{"compound": "GaPt6Ba2As", "space_group": "R-3m", "system": "Ga_i×, 30-atom host supercell", "method": "r2SCAN", "max. displacement of host atoms [Å]": 1.291}
{"compound": "GaZn2Ag8", "space_group": "C2/m", "method": "HSEsol", "theoretical electronic band gap [eV]": 0.00}
{"compound": "PtCo2Rh", "space_group": "I-4m2", "system": "(100) face, 3.7-Å-thick slab", "method": "SevenNet-0 (machine-learned potential)", "specific surface energy [J m⁻²]": 1.86}
{"compound": "Ag3Pt2Hf3", "space_group": "P-62m", "method": "HSE06", "DOS within ~0.4 eV of E_F [states/eV per atom]": 0.381, "VRH shear modulus G [GPa]": 43.39, "polycrystalline Young's modulus (Hill) [GPa]": 117.5, "elastic constant C11 [GPa]": 188.1, "elastic constant C12 [GPa]": 119.5, "elastic constant C13 [GPa]": 99.75}